{"formula": "intermetallic MnRh", "sg": "Cmmm", "xc": "r²SCAN", "mean Bader basin volume (Mn) [Å³]": 10.8, "mean Bader basin volume (Rh) [Å³]": 16.8}
{"formula": "Ba2AuGaTe5", "sg": "Cmc21", "xc": "r2SCAN+rVV10", "mean Bader basin volume (Ba) [Å³]": 28.4, "mean Bader basin volume (Au) [Å³]": 27.0, "mean Bader basin volume (Ga) [Å³]": 17.7, "mean Bader basin volume (Te) [Å³]": 40.5}
{"formula": "Sc6Rh5Ag", "sg": "Immm", "xc": "r²SCAN", "mean Bader basin volume (Sc) [Å³]": 10.4, "mean Bader basin volume (Rh) [Å³]": 24.0, "mean Bader basin volume (Ag) [Å³]": 22.4}
{"formula": "Rb6AuI3Cl2", "sg": "C2/m", "xc": "r2SCAN+rVV10", "mean Bader basin volume (Rb) [Å³]": 29.9, "mean Bader basin volume (Au) [Å³]": 52.1, "mean Bader basin volume (I) [Å³]": 61.8, "mean Bader basin volume (Cl) [Å³]": 42.2}
{"formula": "TiVGeC", "sg": "P63mc", "xc": "r²SCAN", "mean Bader basin volume (Ti) [Å³]": 9.2, "mean Bader basin volume (V) [Å³]": 9.2, "mean Bader basin volume (Ge) [Å³]": 19.8, "mean Bader basin volume (C) [Å³]": 11.9}
{"formula": "intermetallic CoZn2Ga", "sg": "Pmmn", "xc": "r²SCAN", "mean Bader basin volume (Co) [Å³]": 13.0, "mean Bader basin volume (Zn) [Å³]": 12.4, "mean Bader basin volume (Ga) [Å³]": 13.5}
{"formula": "C5H6N2O2S", "sg": "P-1", "xc": "r2SCAN+rVV10", "mean Bader basin volume (C) [Å³]": 10.3, "mean Bader basin volume (H) [Å³]": 5.0, "mean Bader basin volume (O) [Å³]": 17.7, "mean Bader basin volume (N) [Å³]": 15.9, "mean Bader basin volume (S) [Å³]": 5.5}
{"formula": "Zr3Te (zirconium telluride)", "sg": "I-4", "xc": "r²SCAN", "mean Bader basin volume (Zr) [Å³]": 20.5, "mean Bader basin volume (Te) [Å³]": 30.3}
{"formula": "intermetallic Y3Al2Sn4", "sg": "C2/m", "xc": "r²SCAN", "mean Bader basin volume (Y) [Å³]": 17.4, "mean Bader basin volume (Al) [Å³]": 16.5, "mean Bader basin volume (Sn) [Å³]": 36.1}
{"formula": "4H-PbI2", "sg": "P63mc", "xc": "r2SCAN+rVV10", "mean Bader basin volume (Pb) [Å³]": 26.8, "mean Bader basin volume (I) [Å³]": 49.7}
{"formula": "YSc4S6 (yttrium scandium sulfide)", "sg": "Cmcm", "xc": "r²SCAN", "mean Bader basin volume (Y) [Å³]": 14.5, "mean Bader basin volume (Sc) [Å³]": 10.6, "mean Bader basin volume (S) [Å³]": 25.8}
{"formula": "Ni7Si8 (nickel silicide)", "sg": "P2/m", "xc": "r²SCAN", "mean Bader basin volume (Ni) [Å³]": 11.7, "mean Bader basin volume (Si) [Å³]": 12.7}